First-principles data

Compound, Symmetry, Case, Functional, Remark, Result
δ′-NbN, P63/mmc, "(10-10) surface, 12.8 Å film", LDA, doubtful: it includes the strain energy of another functional's geometry, specific surface energy 2.79 J/m²
Li4RhH4, I4/m, "(001) surface, 4.1 Å film", PBE+rVV10L, -, electronic density of states near the Fermi level (within about 0.2 eV) 0.241 states/eV per atom